Simulation summary

zircon-type LuCrO4, neutral Cr vacancy, calculated in a cell of 36 atoms by r²SCAN => density of states within about 0.4 eV of the Fermi level 0.265 states/eV per atom, net spin moment of the cell 0.000 μB, largest spin moment on one atom 0.570 μB